First-principles data

| Crystal | Symmetry | Theory | N(E$_{F}$) including spin-orbit coupling [per eV per atom] |
|---|---|---|---|
| Sc$_{10}$C$_{3}$Bi$_{4}$ | I4/mmm, #139 | r2SCAN | 0.68 |
| HfInBi$_{2}$ | R-3m, #166 | r2SCAN+rVV10 | 0.35 |
| neptunium monoantimonide (NpSb) | P4/mmm, #123 | r2SCAN+rVV10 | 0.58 |
| WPt$_{9}$In$_{2}$ | P4/mmm, #123 | r2SCAN | 0.41 |